Computed values

r2SCAN+rVV10 run on bilayer of GaSe-type GaInSe2 (Se-In-Ga-Se from the bottom) on GaSe-type GaInSe2 (Se-Ga-In-Se from the bottom) in AbbA BaaB stacking, registry given bottom first, anions in caps (remark: not checked against measurements) finished: valence band edge Ev relative to the upper vacuum level (at fractional position 0.18 along the line from Γ to K) = -5.754 eV, projected weight of the highest-energy valence band state on layer 1 from the bottom = 50 %, projected weight of the highest-energy valence band state on layer 2 from the bottom = 50 %, CBM energy at the Γ point referenced to the top-surface vacuum level = -4.198 eV, layer 1 contribution to the CBM (layers counted from the bottom) = 50 %, layer 2 contribution to the CBM (layers counted from the bottom) = 50 %
HSE06 on r2SCAN geometries run on amorphous Ga-Zn oxide (Ga:Zn = 5:1), Ga atom (bonded to 5 O; 3.86 Å from the defect) at an O vacancy (charge 0; the missing O was bonded to 2 Ga and 1 Zn; nearest metals Ga at 1.3 Å, Zn at 1.8 Å, Ga at 2.4 Å, Ga at 2.9 Å and Zn at 3.5 Å) (remark: such values missed their lab check; a learned potential made the glass) finished: ⁷¹Ga quadrupolar coupling constant C_Q = 10.2 MHz
rev-vdW-DF2 run on the reaction SiF* → F* + Si* on Si-terminated tetragonal WSi2(112) precovered with 16.9 Si per nm², 1.24 nm² cell (remark: this method missed its lab check on clean surfaces' barriers; the surface itself rearranges; the layer rearranges into a lower form than its reference; the layer has a lower arrangement that the search missed; counts from the reactant's rearranged layer) finished: activation barrier relative to the adsorbed reactant = 1.45 eV
r2SCAN meta-GGA run on amorphous Ga-Zn oxide (Ga:Zn = 2:1), O atom (bonded to 2 Ga and 1 Zn at 1.84 to 1.89 Å), defect-free, quenched sample 8 (remark: such values missed their lab check; a learned potential made the glass) finished: ¹⁷O quadrupolar coupling constant C_Q = 4.68 MHz, asymmetry parameter η of the electric field gradient tensor = 0.21
HSE06 on r2SCAN geometries run on amorphous multicomponent oxide with In, Ga and Zn cations in a mole ratio of 2:3:1, O atom (bonded to 1 Ga and 2 Zn; 2.73 Å from the defect) at an O vacancy holding two H (charge +2; as one H on metal and a hydroxyl; the missing O was bonded to 2 In and 1 Ga; nearest metals Ga at 1.8 Å, In at 2.1 Å, In at 2.5 Å, Ga at 2.9 Å and Zn at 3.1 Å) (remark: such values missed their lab check; a learned potential made the glass) finished: ¹⁷O quadrupolar coupling constant C_Q = 5.86 MHz
DD-r2SCAN run on HZO in Pc, no. 7, Au substituting for Hf, total magnetic moment 0 μB for q = -3 and 1 μB for q = -4 (remark: it has rearranged away from the named sites; one charge is never the lowest (negative U); the host also self-traps holes; from an extrapolated curve; such barriers missed their lab check, and real ones can be far lower) finished: activation barrier for capture of a hole at charge -4, Marcus model = 2.46 eV
r2SCAN on r2SCAN+rVV10 geometries run on unsupported w-GaN(0001) film (P6_3mc, 7 cation layers), 2×2 lateral cell of 35 Å², positive face decorated with OH⁻ and negative face with H⁺, 3 per face per cell (remark: not checked against measurements; sensitive to the arrangement of H) finished: vacuum level difference between the polar faces (positive minus negative) = 0.97 eV
r2SCAN+rVV10 run on α-cristobalite SiO2(101) slab bearing 4.9 single silanols (≡Si-OH) per square nanometer of surface, band of the C-C stretch of CH bonded to two C and Hf (mixed with the bend of CH bonded to two C and Hf; the 2nd highest in wavenumber of 3 such; 6 modes per cell) at the reacting site after the step O-H* + Hf(MeCp)2Me(OMe) → O-Hf(MeCp)2Me* + MeOH, simulation cell of 1.6 nm² (remark: such values missed their lab check in r2SCAN+rVV10; the product may have lower forms) finished: intensity-weighted mean harmonic frequency = 1419 cm^-1, harmonic wavenumber after deuteration (H → D) = 1362 cm^-1
GGA-PBEsol run on polar orthorhombic HfO2 (space group Pca2_1) with 9.38% of the cations replaced by La and 9.38% by V, stress-free, Hf26La3V3O64 SQS supercell, one configuration (remark: not checked against measurements; the polar phase is strongly distorted) finished: ⟨ε∞⟩ = 5.37
HSE06 hybrid DFT run on interstitial H near the orthorhombic HfO2(100)/amorphous SiO2 interface, 4.0 Å on the HfO2 (orthorhombic) side of interface 2, bonded to 1 oxygen at charge +1 but to 3 hafnium at charge -1 (remark: one site in one model; a metastable level; the H stays a proton, with its electrons on the stack's own atoms; this method missed its lab check) finished: thermodynamic transition level ε(0/-1) relative to the valence band maximum of amorphous SiO2 = 3.16 eV, CTL (0/-1) depth below the a-SiO2 CBM = 4.31 eV
harmonic transition-state theory on rev-vdW-DF2 run on reaction Hf(N(CH3)2)2(NH2)(Cp)* + H* → Hf(N(CH3)2)(NH2)(Cp)* + HN(CH3)2* on Hf/N-terminated HfN(100) (remark: this method missed its lab check on barriers; a much lower path may exist) finished: log10 of the forward rate coefficient in s⁻¹ per surface site at 200 °C, for unit coverages of the reactants = -7.1, log10 of the forward rate coefficient in s⁻¹ per surface site at 300 °C, for unit coverages of the reactants = -3.4, log10 of the forward rate coefficient in s⁻¹ per surface site at 400 °C, for unit coverages of the reactants = -0.9, log10(k_rev/s⁻¹) at 300 °C, per site at unit coverages = -2.1
HSE06 on r2SCAN geometries run on amorphous ternary oxide containing indium and zinc in a mole ratio of 1 to 3, Zn atom (bonded to 4 O at 1.92 to 2.04 Å) (the lower in coupling of 2 such), quenched sample no. 7, free of defects (remark: such values missed their lab check; a learned potential made the glass) finished: C_Q (e²qQ/h) of ⁶⁷Zn = -19.0 MHz
r2SCAN with half a core hole run on amorphous In-Ga-Zn oxide (In:Ga:Zn = 4:1:1), O atom (neighbours In at 2.12 Å (which has 6 O), In at 2.14 Å (5 O), In at 2.17 Å (6 O), In at 2.29 Å (6 O)), defect-free, quenched sample 5, 1 eV broadening, energy scale calibrated to ZnO's measured peak (remark: not checked against measurements; a learned potential made the glass) finished: O K-edge σ_abs at peak 1 of 3 = 1.08 Mb, oxygen K-edge photoabsorption cross section at peak 2 of 3 = 0.96 Mb, maximum cross-section of the 3rd of 3 peaks in the O K-edge absorption spectrum = 1.18 Mb
r2SCAN on HSE06 geometries run on zirconium silicate in I41/amd, no. 141, oxygen divacancy, charge -1, spin 1/2, about C2 symmetry, nucleus: Zr with 6 O at 2.23 to 2.32 Å, with the most spin (remark: not checked against measurements; this charge is never the stable one) finished: quadrupolar coupling constant of ⁹¹Zr = -20.7 MHz
transition-state theory on r2SCAN+rVV10 with PBEsol's prefactor run on a single Cr adatom at an A step (with a square microfacet) of Rh(111) (remark: this method missed its lab check on barriers; the slab's magnetism may be an artefact) finished: single-path rate of terrace migration by hopping at 25 °C = 6.1e+10 s⁻¹, single-path rate of terrace migration by hopping at 100 °C = 1.3e+11 s⁻¹
HSE06+D3(BJ) run on V_O near the interface of amorphous Al2O3 deposited on monolayer WSe2, 4.8 Å deep in the a-Al2O3 layer measured from interface 1, bonded to 3 Al (remark: one site in one model) finished: net spin moment of the cell at charge +2 = 0.00 μB, d(Al–Al), shortest across the vacancy in the +2 charge state = 4.31 angstrom
HSE06 on r2SCAN geometries run on amorphous multicomponent oxide with In, Ga and Zn cations in a mole ratio of 5:1:6, O atom (bonded to 3 In; 2.58 Å from the defect) at interstitial H (charge +1; as a hydroxyl; nearest metals Zn at 2.4 Å, Ga at 2.5 Å, In at 2.7 Å, In at 2.7 Å and In at 3.0 Å) (remark: such values missed their lab check; a learned potential made the glass; includes a lasting rearrangement of the glass) finished: ¹⁷O quadrupolar coupling constant C_Q = 4.65 MHz
CCSD(T) with measured sublimation enthalpies and rev-vdW-DF2's formation energy of the solid run on the reaction 6 Al(C2H5)3(g) + 1/2 [ScCl3]2(g) → Al3Sc(s) + 3 Al(C2H5)2Cl(g) + 12 C2H4(g) + 6 H2(g) finished: reaction enthalpy ΔH at T = 298 K = 8.93 eV
r2SCAN meta-GGA run on molybdenum in Im-3m, no. 229, (100) cleavage through a layer of substitutional S on Mo sites, 1 S per 4 primitive in-plane unit cells (planar density 2.52 × 10¹⁴ cm⁻²), electrically neutral cell, fracture plane between layers initially 1.58 Å apart (remark: r2SCAN probably overstates the clean faces' magnetism) finished: decohesion stress at 0.25 Å opening without atomic relaxation = 28.6 GPa, decohesion stress at 0.45 Å opening without atomic relaxation = 36.3 GPa, decohesion stress at 0.57 Å opening without atomic relaxation = 37.3 GPa, decohesion stress at 0.65 Å opening without atomic relaxation = 37.0 GPa, decohesion stress at 0.9 Å opening without atomic relaxation = 33.4 GPa, decohesion stress at 1.4 Å opening without atomic relaxation = 23.0 GPa
ωB97M-V/SMD//B3LYP-D4 run on Si-O bond-breaking step in wet etching of Al silicate by aqueous H3PO4 (cluster model Si(OH)3-OAl(OH)2(H2O)), explicit solvation by 3 further H2O, 1 mol dm⁻³ etchant, by an associative mechanism (remark: this method missed its lab check; the change with temperature is unreliable; the metal has fewer neighbors than in many solids, so may react far more easily than its film; the metal may hold too few waters; forms with a further bridge, which can be much lower, were left out) finished: activation free energy at 160 °C (largest rise from the reactants or any earlier minimum) = 72.9 kJ mol⁻¹, log10 of the reaction rate per bond in 1/s from the Eyring equation at 160 °C with 1 M etchant = 4.2
HSE06 hybrid DFT run on wurtzite aluminum nitride, Ge substituting for Al adjacent to the N vacancy, charge +1, spin 1/2, about Cs symmetry, nucleus: N with 3 Al at 1.89 to 1.91 Å and 1 Ge at 1.93 Å, 1.93 Å from the atom with the most spin finished: a_iso(¹⁴N) = 18.9 MHz, ¹⁴N anisotropic hyperfine constant b (A∥ = a + 2b) = 2.98 MHz, ¹⁴N quadrupole coupling constant e²qQ/h = 1.65 MHz, ηQ = 0.03, N↑ − N↓ in the atom's Voronoi cell = 0.059 electrons, integrated s spin density inside the atomic PAW sphere = 0.007 electrons
B3LYP-D4/C-PCM with 12 explicit outer waters run on [Fe(C3H2O4)2(H2O)2]²⁻ in aqueous solution, octahedral, quintet, ligand bound by 4 carboxyl O; ligand, in any protonation state: malonate finished: mean length of the Fe–O bonds to the ligand's carboxyl donors = 2.120 angstrom, average Fe–O distance to the coordinated water molecules = 2.196 angstrom, number of hydrogen bonds accepted from the solute by outer-shell water molecules = 4, number of hydrogen bonds donated to the solute by outer-shell water molecules = 9
r2SCAN-D4//ωB97X-D3(BJ) run on precursor complex for gas-phase protolysis, CrO2Cl2 + HN(CH3)2 → CrO2(N(CH3)2)Cl + HCl, total electron spin 0 (remark: not checked against measurements) finished: enthalpy relative to the separated reactants at 298 K = -60.1 kJ mol⁻¹
r2SCAN+rVV10//rev-vdW-DF2 run on Si3H8(ad) → SiH3SiH2SiH2(ad) + H(ad) on Co/Si-terminated CoSi(100) precovered with CH2CHCH2 at 3.4 × 10¹⁴ cm⁻², A = 1.17 nm² (remark: the same calculation in rev-vdW-DF2 missed its lab check on clean surfaces' barriers; the layer rearranges into a higher form than its reference, and a lower one may exist; it may split as it lands; the slab's lower magnetic state isn't used) finished: activation barrier relative to the adsorbed reactant = 0.07 eV